HISS gives YTaAl4 (F-43m) (on the lattice of ScTaAl4) a density of electronic states g(E) within roughly 0.2 eV on either side of the Fermi level of 0.136 states/eV per atom.
r2SCAN gives VW (#67) (lattice fixed to that of TaW) a density of electronic states g(E) within roughly 0.2 eV on either side of the Fermi level of 1.075 states/eV per atom and a Fermi velocity averaged over the Fermi surface of 3.645 10⁵ m/s.
LDA+SOC predicts that LaRu2SiAs (I4mm) (+1% biaxial strain in the (001) plane) has a density of electronic states g(E) within roughly 0.2 eV on either side of the Fermi level of 0.449 states/eV per atom.
HSE06 predicts that Co3Ga2Al (#123) has a density of electronic states g(E) within roughly 0.2 eV on either side of the Fermi level of 0.249 states/eV per atom, a Voigt–Reuss–Hill shear modulus of 121.5 GPa, a Young's modulus (Voigt–Reuss–Hill average) of 304.4 GPa, a c11 of 341.2 GPa, a c12 of 137.1 GPa and a c13 of 137.2 GPa.
LDA gives Sr2Ir3Ag (#166) a density of electronic states g(E) within roughly 0.2 eV on either side of the Fermi level of 1.022 states/eV per atom.
PBEsol predicts that Ni2Cu2Al (#139) ((001) plane strained biaxially by +2%, remaining dimensions unchanged) has a density of electronic states g(E) within roughly 0.2 eV on either side of the Fermi level of 0.468 states/eV per atom, a ΔE vs. the undeformed cell of 10.03 meV atom⁻¹ and a mean in-plane normal stress in the tension-positive convention of 6.727 GPa.
HSE06 gives Cu2Te2Se (#12) (lattice fixed to that of Ag2Te2Se) a density of electronic states g(E) within roughly 0.2 eV on either side of the Fermi level of 0.440 states/eV per atom.
AM05 predicts that LaAg (#63) has a density of electronic states g(E) within roughly 0.2 eV on either side of the Fermi level of 1.054 states/eV per atom and a Fermi velocity averaged over the Fermi surface of 2.594 10⁵ m/s.
r2SCAN+D3(BJ)+SOC gives AgSn4 (#68) a density of electronic states g(E) within roughly 0.2 eV on either side of the Fermi level of 0.439 states/eV per atom.
r2SCAN+rVV10 gives CuRh3 (#139) (lattice fixed to that of IrRh3) a density of electronic states g(E) within roughly 0.2 eV on either side of the Fermi level of 1.180 states/eV per atom and a Fermi velocity averaged over the Fermi surface of 3.177 10⁵ m/s.
HSE06 gives AlZr3 (#187) a density of electronic states g(E) within roughly 0.2 eV on either side of the Fermi level of 0.716 states/eV per atom and a Fermi velocity averaged over the Fermi surface of 3.866 10⁵ m/s.
LDA (VWN) predicts that Ti3WAl2 (P-3m1) has a density of electronic states g(E) within roughly 0.2 eV on either side of the Fermi level of 0.440 states/eV per atom.
PBEsol predicts that VPdGeSi (Pmn21) (on the lattice of HfPdGeSi) has a density of electronic states g(E) within roughly 0.2 eV on either side of the Fermi level of 1.062 states/eV per atom, a spin polarisation in the vicinity of the Fermi level of 49.29 % and a maximum local spin moment of 0.927 μB.
r2SCAN predicts that Ga2Al2PBi3 (#38) has a density of electronic states g(E) within roughly 0.2 eV on either side of the Fermi level of 0.067 states/eV per atom.
r2SCAN gives LuY4 (I4/m) a density of electronic states g(E) within roughly 0.2 eV on either side of the Fermi level of 1.657 states/eV per atom, an unscreened plasma energy averaged over polarisation directions of 3.728 eV, a Drude plasma frequency for light polarized in the basal plane of 3.610 eV, a Drude plasma energy ħω_p along the c axis of 3.954 eV, a product of resistivity and electron mean free path, averaged over directions of 11.90 10⁻¹⁶ Ω m² and an in-plane ρλ product of 12.80 10⁻¹⁶ Ω m².
LDA gives Nb2GeC MAX phase a density of electronic states g(E) within roughly 0.2 eV on either side of the Fermi level of 0.377 states/eV per atom.
WC gives ZrNi2In (#194) a density of electronic states g(E) within roughly 0.2 eV on either side of the Fermi level of 0.671 states/eV per atom.
optB88-vdW predicts that V3Ru (#71) (lattice fixed to that of Nb3Ru) has a density of electronic states g(E) within roughly 0.2 eV on either side of the Fermi level of 0.959 states/eV per atom and a Fermi velocity averaged over the Fermi surface of 3.192 10⁵ m/s.
HSE06 gives Hf2Nb2N3 (#139) a density of electronic states g(E) within roughly 0.2 eV on either side of the Fermi level of 0.359 states/eV per atom.
vdW-DF2 gives CaAuCu4 (#216) a density of electronic states g(E) within roughly 0.2 eV on either side of the Fermi level of 0.459 states/eV per atom.
LDA gives La2NiCuGe2 (#187) a density of electronic states g(E) within roughly 0.2 eV on either side of the Fermi level of 0.631 states/eV per atom.
HSE06 gives NbPdS2 (#187) a density of electronic states g(E) within roughly 0.2 eV on either side of the Fermi level of 0.349 states/eV per atom and a Fermi velocity averaged over the Fermi surface of 4.622 10⁵ m/s.
r2SCAN+rVV10 predicts that HfTiSe2Te2 (#156) has a density of electronic states g(E) within roughly 0.2 eV on either side of the Fermi level of 0.268 states/eV per atom.
LDA gives Zr3Au (#123) (lattice fixed to that of Nb3Au) a density of electronic states g(E) within roughly 0.2 eV on either side of the Fermi level of 1.030 states/eV per atom and a Fermi velocity averaged over the Fermi surface of 3.612 10⁵ m/s.
BLYP predicts that PtBiTe (#31) has a density of electronic states g(E) within roughly 0.2 eV on either side of the Fermi level of 0.555 states/eV per atom.
PBEsol gives TiAuB (#63) a density of electronic states g(E) within roughly 0.2 eV on either side of the Fermi level of 0.358 states/eV per atom, a Voigt–Reuss–Hill shear modulus of 121.4 GPa, a Young's modulus (Voigt–Reuss–Hill average) of 304.8 GPa, a Poisson's ratio (Hill) of 0.255, a polycrystalline longitudinal sound velocity of 5.676 km s⁻¹ and a shear sound speed (polycrystalline) of 3.254 km s⁻¹.
r2SCAN predicts that Y2NS (#194) has a density of electronic states g(E) within roughly 0.2 eV on either side of the Fermi level of 0.350 states/eV per atom.
PBEsol gives Mn2FeZn (#123) a density of electronic states g(E) within roughly 0.2 eV on either side of the Fermi level of 0.896 states/eV per atom, a Fermi velocity averaged over the Fermi surface of 1.598 10⁵ m/s, a spin polarisation in the vicinity of the Fermi level of 37.24 %, a Voigt–Reuss–Hill shear modulus of 90.48 GPa, a Young's modulus (Voigt–Reuss–Hill average) of 230.5 GPa and a c11 of 237.5 GPa.
LDA+U predicts that ErInCu4 (#216) (lattice fixed to that of ErAuCu4) has a density of electronic states g(E) within roughly 0.2 eV on either side of the Fermi level of 0.096 states/eV per atom, a spin polarisation in the vicinity of the Fermi level of -2.54 % and a maximum local spin moment of 2.944 μB.
WC gives In2HfN3 (P-3m1) a density of electronic states g(E) within roughly 0.2 eV on either side of the Fermi level of 0.301 states/eV per atom.
rMS-RPBEl predicts that La2MgZnN (#123) (under 3 GPa pressure) has a density of electronic states g(E) within roughly 0.2 eV on either side of the Fermi level of 0.703 states/eV per atom.
LDA gives Al2PAs (#166) (+2.4% equibiaxial strain in (0001)) a density of electronic states g(E) within roughly 0.2 eV on either side of the Fermi level of 0.339 states/eV per atom, a ΔE vs. the undeformed cell of 8.697 meV atom⁻¹ and a mean in-plane normal stress in the tension-positive convention of 3.446 GPa.